Formula, Case, Theory, Remark, Result
CH* adlayer on Si–Ti-terminated C54-TiSi2(131) (cell axes a < b < c), A = 1.11 nm², RPBE//rev-vdW-DF2, not checked against measurements, "mean formation energy per adsorbate (0.9 per nm², against CH4(g) and H2(g)) 1.21 eV; mean formation energy per adsorbate (3.6 per nm², against CH4(g) and H2(g)) 1.25 eV; mean formation energy per adsorbate (5.4 per nm², against CH4(g) and H2(g)) 1.30 eV; mean formation energy per adsorbate (7.2 per nm², against CH4(g) and H2(g)) 1.38 eV; mean formation energy per adsorbate (9.0 per nm², against CH4(g) and H2(g)) 1.50 eV"
CH3C* on Si-terminated tetragonal MoSi2(112), A = 1.24 nm², optB88-vdW//rev-vdW-DF2, not checked against measurements; the surface itself rearranges; lies above a mixture of thinner and denser layers in rev-vdW-DF2, "mean formation energy per adsorbate (8.1 per nm², against CH4(g) and H2(g)) 1.91 eV"